Computed values

Within scalar-relativistic Hartree-Fock, an isolated pair of neutral Ca and Sn atoms (lowest electronic state found, relative to the separate atoms) (remark: not checked against measurements) is found to have an interaction energy ΔE<sub>int</sub> at 2 Å of 6.028 eV, an interaction energy ΔE<sub>int</sub> at 2.2 Å of 2.775 eV, an interaction energy ΔE<sub>int</sub> at 2.4 Å of 0.785 eV and an interaction energy ΔE<sub>int</sub> at 2.6 Å of -0.311 eV.

an isolated pair of neutral Zn and Pb atoms (lowest electronic state found, relative to the separate atoms) was studied in scalar-relativistic LDA (remark: not checked against measurements), where its interaction energy ΔE<sub>int</sub> at 0.8 Å equals 525.9 eV, its interaction energy ΔE<sub>int</sub> at 0.9 Å equals 326.1 eV and its interaction energy ΔE<sub>int</sub> at 1 Å equals 205.4 eV.

a free pair of neutral chlorine and bismuth atoms (pair energy minus the sum of the isolated-atom energies, lowest state found) was studied in scalar-relativistic LDA (remark: not checked against measurements; lacks spin-orbit coupling, which matters here), where its interaction energy ΔE<sub>int</sub> at 1.6 Å equals 12.30 eV, its interaction energy ΔE<sub>int</sub> at 1.8 Å equals 2.472 eV, its interaction energy ΔE<sub>int</sub> at 2 Å equals -1.854 eV and its interaction energy ΔE<sub>int</sub> at 2.2 Å equals -3.522 eV.

a free pair of neutral argon and iron atoms (pair energy minus the sum of the isolated-atom energies, lowest state found) was studied in scalar-relativistic Hartree-Fock (remark: not checked against measurements), where its interaction energy ΔE<sub>int</sub> at 1.1 Å equals 52.36 eV, its interaction energy ΔE<sub>int</sub> at 1.2 Å equals 37.10 eV, its interaction energy ΔE<sub>int</sub> at 1.3 Å equals 26.12 eV, its interaction energy ΔE<sub>int</sub> at 1.4 Å equals 18.42 eV, its interaction energy ΔE<sub>int</sub> at 1.5 Å equals 13.11 eV and its interaction energy ΔE<sub>int</sub> at 1.6 Å equals 9.451 eV.